{"formula": "cubic NbFeSb", "sg": "F-43m, no. 216", "case": "neutral Fe-site vacancy, supercell size: 24 atoms", "xc": "r²SCAN", "mean radial displacement of the defect's first coordination shell (positive outward) [angstrom]": -0.052, "maximum host-atom displacement [angstrom]": 0.108}
{"formula": "tetragonal MgTaNbO6", "sg": "P42nm, no. 102", "case": "neutral Ta-site vacancy, supercell size: 36 atoms", "xc": "GGA-PBE", "mean radial displacement of the defect's first coordination shell (positive outward) [angstrom]": 0.257, "maximum host-atom displacement [angstrom]": 0.655}
{"formula": "R-phase BiFeO3", "case": "neutral Fe-on-Bi antisite defect, supercell size: 30 atoms", "xc": "GGA-PBEsol", "mean radial displacement of the defect's first coordination shell (positive outward) [angstrom]": -0.223, "maximum host-atom displacement [angstrom]": 0.408}
{"formula": "tetragonal TaWAl6", "sg": "P4/mmm, no. 123", "case": "neutral W-on-Ta antisite defect, supercell size: 32 atoms", "xc": "GGA-PBEsol", "mean radial displacement of the defect's first coordination shell (positive outward) [angstrom]": -0.006}
{"formula": "tetragonal SnGeSi14", "sg": "P-4m2, no. 115", "case": "neutral Si-site vacancy (site 1 of 4), supercell size: 32 atoms", "xc": "r²SCAN", "mean radial displacement of the defect's first coordination shell (positive outward) [angstrom]": -0.075, "maximum host-atom displacement [angstrom]": 0.336}
{"formula": "orthorhombic Sc3In2N5", "sg": "Immm, no. 71", "case": "neutral In-on-Sc antisite defect (site 2 of 2), supercell size: 30 atoms", "xc": "GGA-PBEsol", "mean radial displacement of the defect's first coordination shell (positive outward) [angstrom]": 0.062, "maximum host-atom displacement [angstrom]": 0.080}
{"formula": "trigonal MoVS3Se", "sg": "P3m1, no. 156", "case": "neutral Se-site vacancy, supercell size: 24 atoms", "xc": "PBE+D3(BJ)", "mean radial displacement of the defect's first coordination shell (positive outward) [angstrom]": -0.038, "maximum host-atom displacement [angstrom]": 0.047}
{"formula": "monoclinic Bi2Sb2SeTe5", "sg": "Cm, no. 8", "case": "neutral Bi-site vacancy (site 2 of 2), supercell size: 30 atoms", "xc": "PBE+D3(BJ)", "mean radial displacement of the defect's first coordination shell (positive outward) [angstrom]": -0.136, "maximum host-atom displacement [angstrom]": 0.303}
{"formula": "orthorhombic W3Ge2Si4", "sg": "Fmm2, no. 42", "case": "neutral Ge-on-Si antisite defect (next to 5 Si and 5 W), supercell size: 27 atoms", "xc": "GGA-PBEsol", "mean radial displacement of the defect's first coordination shell (positive outward) [angstrom]": 0.022, "maximum host-atom displacement [angstrom]": 0.029}
{"formula": "rhombohedral MgZnO2", "sg": "R-3m, no. 166", "case": "neutral O-site vacancy, supercell size: 28 atoms", "xc": "GGA-PBE", "mean radial displacement of the defect's first coordination shell (positive outward) [angstrom]": -0.073, "maximum host-atom displacement [angstrom]": 0.257}
{"formula": "AuBe5-type HfNi5", "case": "neutral Ni-site vacancy (16-fold site), supercell size: 24 atoms", "xc": "GGA-PBEsol", "mean radial displacement of the defect's first coordination shell (positive outward) [angstrom]": 0.015, "maximum host-atom displacement [angstrom]": 0.026}
{"formula": "monoclinic La2O2S", "sg": "C2/m, no. 12", "case": "neutral S-site vacancy, biaxial ε_∥ = +1.2% on (10-10), 30 atoms/cell", "xc": "GGA-PBEsol", "mean radial displacement of the defect's first coordination shell (positive outward) [angstrom]": 0.011, "maximum host-atom displacement [angstrom]": 0.023}
{"formula": "orthorhombic LiMgVO4", "sg": "Cmcm, no. 63", "case": "neutral Li-site vacancy, supercell size: 28 atoms", "xc": "GGA-PBE", "mean radial displacement of the defect's first coordination shell (positive outward) [angstrom]": 0.083, "maximum host-atom displacement [angstrom]": 0.091}
{"formula": "tsumoite (BiTe)", "case": "neutral Bi-site vacancy (site 1 of 3), supercell size: 36 atoms", "xc": "PBE+D3(BJ)", "mean radial displacement of the defect's first coordination shell (positive outward) [angstrom]": -0.015, "maximum host-atom displacement [angstrom]": 0.212}
{"formula": "monoclinic TaNb2C3", "sg": "P2/m, no. 10", "case": "neutral Nb-site vacancy (site 3 of 3), supercell size: 24 atoms", "xc": "r²SCAN", "mean radial displacement of the defect's first coordination shell (positive outward) [angstrom]": 0.047, "maximum host-atom displacement [angstrom]": 0.088}
{"formula": "L10 MnPd", "case": "neutral Mn-site vacancy, supercell size: 32 atoms", "xc": "GGA-PBE", "mean radial displacement of the defect's first coordination shell (positive outward) [angstrom]": -0.019, "maximum host-atom displacement [angstrom]": 0.021}
{"formula": "trigonal MgZn5S4Te2", "sg": "P3m1, no. 156", "case": "neutral S-site vacancy (site 2 of 4), supercell size: 36 atoms", "xc": "GGA-PBEsol", "mean radial displacement of the defect's first coordination shell (positive outward) [angstrom]": 0.002, "maximum host-atom displacement [angstrom]": 0.672}
{"formula": "orthorhombic SnGeSi2O8", "sg": "Pmmm, no. 47", "case": "neutral Ge-on-Si antisite defect (site 2 of 2), supercell size: 36 atoms", "xc": "GGA-PBEsol", "mean radial displacement of the defect's first coordination shell (positive outward) [angstrom]": 0.072, "maximum host-atom displacement [angstrom]": 0.093}
{"formula": "hexagonal WO3", "sg": "P6/mmm, no. 191", "case": "neutral W-site vacancy, supercell size: 24 atoms", "xc": "r²SCAN", "mean radial displacement of the defect's first coordination shell (positive outward) [angstrom]": -0.212, "maximum host-atom displacement [angstrom]": 0.670}
{"formula": "InGaMgO4", "sg": "R3m", "case": "neutral Mg vacancy, 28-atom cell", "xc": "GGA-PBEsol", "mean radial displacement of the defect's first coordination shell (positive outward) [angstrom]": 0.134, "maximum host-atom displacement [angstrom]": 0.159}
{"formula": "hexagonal Sc2In", "sg": "P63/mmc, no. 194", "case": "neutral Sc-site vacancy (11-fold site), supercell size: 36 atoms", "xc": "GGA-PBE", "mean radial displacement of the defect's first coordination shell (positive outward) [angstrom]": -0.092, "maximum host-atom displacement [angstrom]": 0.112}
{"formula": "WMo3N4", "sg": "P-3m1", "case": "neutral Mo-on-W antisite, 32-atom cell", "xc": "GGA-PBEsol", "mean radial displacement of the defect's first coordination shell (positive outward) [angstrom]": 0.007, "maximum host-atom displacement [angstrom]": 0.009}
{"formula": "monoclinic SiGe5N8", "sg": "Pm, no. 6", "case": "neutral N-site vacancy (site 1 of 8), supercell size: 28 atoms", "xc": "r²SCAN", "mean radial displacement of the defect's first coordination shell (positive outward) [angstrom]": -0.095, "maximum host-atom displacement [angstrom]": 0.275}
{"formula": "Ga3P2Sb", "sg": "I-4m2", "case": "neutral Ga-on-P antisite, 30-atom cell", "xc": "GGA-PBEsol", "mean radial displacement of the defect's first coordination shell (positive outward) [angstrom]": 0.046, "maximum host-atom displacement [angstrom]": 0.145}
{"formula": "B27 TiSi", "case": "neutral Si-site vacancy, supercell size: 32 atoms", "xc": "GGA-PBEsol", "mean radial displacement of the defect's first coordination shell (positive outward) [angstrom]": -0.024, "maximum host-atom displacement [angstrom]": 0.131}
{"formula": "alpha-LiAlO2", "sg": "R-3m, no. 166", "case": "neutral Li-site vacancy, biaxially strained by -0.75% in the (0001) plane ({111} in cubic notation), cell of 28 atoms", "xc": "GGA-PBEsol", "mean radial displacement of the defect's first coordination shell (positive outward) [angstrom]": 0.048, "maximum host-atom displacement [angstrom]": 0.060}
{"formula": "monoclinic GeSi5N8", "sg": "Pm, no. 6", "case": "neutral Si-site vacancy (site 1 of 5), supercell size: 28 atoms", "xc": "GGA-PBEsol", "mean radial displacement of the defect's first coordination shell (positive outward) [angstrom]": 0.116, "maximum host-atom displacement [angstrom]": 0.177}
{"formula": "tetragonal Y2ScInN4", "sg": "I-4m2, no. 119", "case": "neutral N-site vacancy (next to 2 In, 1 Sc and 3 Y), supercell size: 32 atoms", "xc": "r²SCAN", "mean radial displacement of the defect's first coordination shell (positive outward) [angstrom]": 0.030, "maximum host-atom displacement [angstrom]": 0.137}
{"formula": "tetragonal LiPt3CdZn3", "sg": "P-4m2, no. 115", "case": "neutral Zn-site vacancy (next to 2 Cd, 2 Li, 6 Pt and 2 Zn), supercell size: 32 atoms", "xc": "GGA-PBEsol", "mean radial displacement of the defect's first coordination shell (positive outward) [angstrom]": -0.036, "maximum host-atom displacement [angstrom]": 0.239}
{"formula": "tetragonal AlGaP2", "sg": "P-4m2, no. 115", "case": "neutral Ga-site vacancy, supercell size: 32 atoms", "xc": "GGA-PBEsol", "mean radial displacement of the defect's first coordination shell (positive outward) [angstrom]": -0.114, "maximum host-atom displacement [angstrom]": 0.115}
{"formula": "trigonal In2GaP3", "sg": "P3m1, no. 156", "case": "neutral P-site vacancy (next to 1 Ga and 3 In), biaxially strained by +0.5% in the (0001) plane ({111} in cubic notation), cell of 24 atoms", "xc": "GGA-PBEsol", "mean radial displacement of the defect's first coordination shell (positive outward) [angstrom]": -0.153, "maximum host-atom displacement [angstrom]": 0.277}
{"formula": "delta-Al3Ni2", "sg": "P-3m1", "case": "neutral Al vacancy (11-fold site), 30-atom cell", "xc": "GGA-PBE", "mean radial displacement of the defect's first coordination shell (positive outward) [angstrom]": -0.039, "maximum host-atom displacement [angstrom]": 0.146}